First-principles data

* indium zinc oxide (amorphous, 5 In per 1 Zn), O atom (bonded to 3 In at 2.08 to 2.20 Å), quenched sample no. 7, free of defects: LAK on r2SCAN geometries (remark: such values missed their lab check; a learned potential made the glass) quadrupole coupling C_Q of ¹⁷O 3.02 MHz
* amorphous In-Ga-Zn-O (In:Ga:Zn = 1:1:2), O atom (bonded to 1 In, 1 Ga and 2 Zn at 1.87 to 2.18 Å), quenched sample no. 7, free of defects: LAK on r2SCAN geometries (remark: such values missed their lab check; a learned potential made the glass) quadrupole coupling C_Q of ¹⁷O -2.93 MHz
* amorphous In-Ga-Zn oxide (In:Ga:Zn = 1:3:6), O atom (of a hydroxyl; neighbours Zn at 1.96 Å (which has 4 O), Zn at 2.01 Å (4 O); H at 0.969 Å; 0.97 Å from the defect) at interstitial H (charge -1; as a hydroxyl; nearest metals Ga at 2.3 Å, Zn at 2.3 Å, Zn at 2.6 Å, Zn at 2.7 Å and Zn at 2.8 Å): r2SCAN (remark: such values missed their lab check; a learned potential made the glass; metals trap two of the electrons, and in HSE06 such forms are almost never as stable as charge +1) quadrupole coupling C_Q of ¹⁷O -6.17 MHz, field-gradient asymmetry η 0.48
* indium zinc oxide (amorphous, 1 In per 3 Zn), O atom (bonded to 1 In and 3 Zn; 3.80 Å from the defect) at an O vacancy holding two H (charge +2; as one H on metal and a hydroxyl; the missing O was bonded to 3 In and 1 Zn; nearest metals Zn at 1.7 Å, In at 2.0 Å, In at 2.6 Å, In at 3.0 Å and In at 3.6 Å): LAK on r2SCAN geometries (remark: such values missed their lab check; a learned potential made the glass) quadrupole coupling C_Q of ¹⁷O -2.07 MHz
* amorphous In-Ga-Zn-O (In:Ga:Zn = 3:1:1), O atom (bonded to 1 In, 1 Ga and 1 Zn; 2.90 Å from the defect) at interstitial H (charge -1; as a hydroxyl; nearest metals Zn at 2.6 Å, In at 2.9 Å, In at 2.9 Å, Ga at 3.0 Å and In at 3.1 Å): r2SCAN (remark: such values missed their lab check; a learned potential made the glass; it may ionize in a larger cell; metals trap two of the electrons, and in HSE06 such forms are almost never as stable as charge +1) quadrupole coupling C_Q of ¹⁷O 3.07 MHz, field-gradient asymmetry η 0.88
* amorphous In-Ga-Zn-O (In:Ga:Zn = 4:1:1), O atom (bonded to 2 In and 2 Ga; 2.70 Å from the defect) at an O vacancy (charge 0; the missing O was bonded to 2 In and 1 Ga; nearest metals Ga at 1.6 Å, In at 1.8 Å, In at 2.5 Å, In at 3.3 Å and In at 3.5 Å): r2SCAN (remark: such values missed their lab check; a learned potential made the glass) quadrupole coupling C_Q of ¹⁷O -1.68 MHz, field-gradient asymmetry η 0.44
* amorphous In-Ga-Zn-O (In:Ga:Zn = 1:2:1), O atom (bonded to 1 Ga and 2 Zn; 2.86 Å from the defect) at an O vacancy holding one H (charge -1; as H on metal; the missing O was bonded to 1 In and 2 Ga; nearest metals Ga at 1.9 Å, Ga at 1.9 Å, Zn at 3.0 Å, Ga at 3.1 Å and Ga at 3.2 Å): LAK on r2SCAN geometries (remark: such values missed their lab check; a learned potential made the glass; it may ionize in a larger cell; metals trap two of the electrons, and in HSE06 such forms are almost never as stable as charge +1; includes a lasting rearrangement of the glass) quadrupole coupling C_Q of ¹⁷O 5.13 MHz
* indium gallium oxide (amorphous, 2 In per 1 Ga), O atom (bonded to 3 In and 1 Ga; 3.41 Å from the defect) at an O vacancy (charge 0; the missing O was bonded to 3 In; nearest metals In at 1.7 Å, In at 2.0 Å, In at 2.2 Å, In at 3.2 Å and In at 3.3 Å): HSE06 on r2SCAN geometries (remark: such values missed their lab check; a learned potential made the glass) quadrupole coupling C_Q of ¹⁷O 2.32 MHz
* amorphous In-Ga-Zn-O (In:Ga:Zn = 10:1:1), O atom (bonded to 3 In and 1 Zn at 1.98 to 2.17 Å), quenched sample no. 7, free of defects: LAK on r2SCAN geometries (remark: such values missed their lab check; a learned potential made the glass) quadrupole coupling C_Q of ¹⁷O 1.20 MHz
* gallium zinc oxide (amorphous, 1 Ga per 1 Zn), O atom (bonded to 2 Ga and 2 Zn; 3.23 Å from the defect) at interstitial H (charge -1; as H on metal; nearest metals Zn at 1.7 Å, Zn at 1.7 Å, Zn at 3.2 Å, Ga at 3.3 Å and Ga at 3.3 Å): r2SCAN (remark: such values missed their lab check; a learned potential made the glass; usually not the lowest form at this charge) quadrupole coupling C_Q of ¹⁷O -2.61 MHz, field-gradient asymmetry η 0.22
* indium zinc oxide (amorphous, 2 In per 1 Zn), O atom (bonded to 4 In at 2.10 to 2.35 Å), quenched sample no. 6, free of defects: LAK on r2SCAN geometries (remark: such values missed their lab check; a learned potential made the glass) quadrupole coupling C_Q of ¹⁷O 2.89 MHz
* amorphous In-Ga oxide (In:Ga = 1:5), O atom (bonded to 1 In and 2 Ga; 3.55 Å from the defect) at interstitial H (charge +1; as a hydroxyl; nearest metals Ga at 2.3 Å, Ga at 2.5 Å, Ga at 2.7 Å, In at 2.9 Å and In at 3.1 Å): LAK on r2SCAN geometries (remark: such values missed their lab check; a learned potential made the glass) quadrupole coupling C_Q of ¹⁷O 4.12 MHz
* gallium zinc oxide (amorphous, 2 Ga per 1 Zn), O atom (bonded to 2 Ga and 1 Zn; 3.89 Å from the defect) at an O vacancy with one H 3.6 Å away (charge -1; as H on metal; the missing O was bonded to 2 Ga and 1 Zn; the metals nearest to the vacant site are Ga at 1.5 Å, Ga at 1.6 Å, Zn at 2.1 Å, Ga at 3.2 Å and Ga at 3.2 Å): LAK on r2SCAN geometries (remark: such values missed their lab check; a learned potential made the glass; metals trap two of the electrons; includes a lasting rearrangement of the glass) quadrupole coupling C_Q of ¹⁷O 5.71 MHz
* amorphous In-Zn oxide (In:Zn = 1:2), O atom (bonded to 2 In and 2 Zn at 2.00 to 2.18 Å), defect-free, quenched sample 6: LAK on r2SCAN geometries (remark: such values missed their lab check; a learned potential made the glass) quadrupole coupling C_Q of ¹⁷O -3.14 MHz
* amorphous In-Ga-Zn-O (In:Ga:Zn = 2:3:1), O atom (bonded to 1 In and 2 Ga; 3.69 Å from the defect) at interstitial H (charge +1; as a hydroxyl; nearest metals Ga at 2.4 Å, Ga at 2.7 Å, Ga at 2.7 Å, Ga at 3.4 Å and In at 3.5 Å): r2SCAN (remark: such values missed their lab check; a learned potential made the glass; the sign means little, as η is near 1) quadrupole coupling C_Q of ¹⁷O 4.26 MHz, field-gradient asymmetry η 0.99
* amorphous In-Ga-Zn-O (In:Ga:Zn = 1:4:1), O atom (bonded to 3 Ga; 3.09 Å from the defect) at an O vacancy (charge 0; the missing O was bonded to 1 In, 1 Ga and 1 Zn; nearest metals Ga at 1.5 Å, In at 1.6 Å, Zn at 2.2 Å, Ga at 3.3 Å and Ga at 3.6 Å): LAK on r2SCAN geometries (remark: such values missed their lab check; a learned potential made the glass) quadrupole coupling C_Q of ¹⁷O 5.18 MHz